Computed values

the F-43m InAs host with mercury incorporated at 3.12% of the indium lattice positions (5.6×10²⁰ cm⁻³) (periodic doping, neutral charge state, lattice vectors held at pristine r2SCAN+rVV10 values, SOC off) was studied in DFT-r2SCAN (remark: not checked against measurements), where its energy of the VBM above the Fermi level for the undoped host at the same hole concentration, assuming rigid bands equals 0.182 eV and its rigid-band DOS at E$_F$ of the host at the same p-type carrier concentration equals 4.7e+21 per eV per cm³.